Calculated properties

the aqueous oxidation of the Ge-S bond of GeH2(OH)-SGeH3 (a cluster model of GeS2) by H2O2, 3 further explicit waters, etchant at 1 mol/L, multistep oxidation | ωB97M-V/SMD//B3LYP-D4 (remark: this method missed its lab check; B3LYP-D4 and ωB97M-V disagree, so the saddle may be misplaced; probably too high, as this functional overestimates saddles with a long O-O bond) | ZPE contribution to ΔG‡ at 25 °C: -1.9 kJ mol⁻¹ | finite-temperature enthalpy correction to the Gibbs free energy barrier (without ZPVE) at 25 °C: 0.1 kJ mol⁻¹